Computed values

GeI₃Tl (#160) / HSE06 with spin-orbit coupling / uniaxial spin fraction at the CB edge (HSE06): 50 % / spin splitting at the bottom of the conduction band with the HSE06 hybrid functional: 100 meV / energy gap Eg from the HSE06 hybrid functional with spin–orbit interaction: 0.87 eV / HSE06 VB-edge uniaxial spin fraction: 50 % / HSE06 spin splitting at the valence band maximum: 8 meV / CBM Rashba splitting coefficient calculated with HSE06: 1.69 eV Å
AgISeSn (#156) / HSE06 with spin-orbit coupling / uniaxial spin fraction at the CB edge (HSE06): 50 % / spin splitting at the bottom of the conduction band with the HSE06 hybrid functional: 2 meV / energy gap Eg from the HSE06 hybrid functional with spin–orbit interaction: 1.84 eV / HSE06 spin splitting at the valence band maximum: 45 meV / CBM Rashba splitting coefficient calculated with HSE06: 0.19 eV Å / HSE06 overall share of conduction-band-edge spins along a single axis: 50 %
AlHTe₂ (#6) / HSE06 with spin-orbit coupling / uniaxial spin fraction at the CB edge (HSE06): 100 % / spin splitting at the bottom of the conduction band with the HSE06 hybrid functional: 1 meV / energy gap Eg from the HSE06 hybrid functional with spin–orbit interaction: 1.96 eV / HSE06 VB-edge uniaxial spin fraction: 100 % / HSE06 spin splitting at the valence band maximum: 32 meV / CBM Rashba splitting coefficient calculated with HSE06: 0.08 eV Å
AsCdTe₃Tl (#160) / HSE06 with spin-orbit coupling / uniaxial spin fraction at the CB edge (HSE06): 50 % / spin splitting at the bottom of the conduction band with the HSE06 hybrid functional: 25 meV / energy gap Eg from the HSE06 hybrid functional with spin–orbit interaction: 0.37 eV / HSE06 spin splitting at the valence band maximum: 170 meV / CBM Rashba splitting coefficient calculated with HSE06: 1.09 eV Å / HSE06 overall share of conduction-band-edge spins along a single axis: 50 %
In3Se3Cl (P3m1) / HSE06 with spin-orbit coupling / uniaxial spin fraction at the CB edge (HSE06): 50 % / spin splitting at the bottom of the conduction band with the HSE06 hybrid functional: 0.000 meV / energy gap Eg from the HSE06 hybrid functional with spin–orbit interaction: 1.18 eV / HSE06 spin splitting at the valence band maximum: 40 meV / CBM Rashba splitting coefficient calculated with HSE06: 0.12 eV Å / HSE06 overall share of conduction-band-edge spins along a single axis: 50 %
I₃PZn₃ (#6) / HSE06 with spin-orbit coupling / uniaxial spin fraction at the CB edge (HSE06): 50 % / spin splitting at the bottom of the conduction band with the HSE06 hybrid functional: 2 meV / energy gap Eg from the HSE06 hybrid functional with spin–orbit interaction: 2.89 eV / HSE06 VB-edge uniaxial spin fraction: 100 % / HSE06 spin splitting at the valence band maximum: 10 meV / CBM Rashba splitting coefficient calculated with HSE06: 0.22 eV Å
Ag₃I₃PbSe (#160) / HSE06 with spin-orbit coupling / uniaxial spin fraction at the CB edge (HSE06): 50 % / spin splitting at the bottom of the conduction band with the HSE06 hybrid functional: 172 meV / energy gap Eg from the HSE06 hybrid functional with spin–orbit interaction: 1.27 eV / HSE06 spin splitting at the valence band maximum: 107 meV / CBM Rashba splitting coefficient calculated with HSE06: 1.92 eV Å / Rashba parameter at the valence band maximum (HSE06): 0.00 eV Å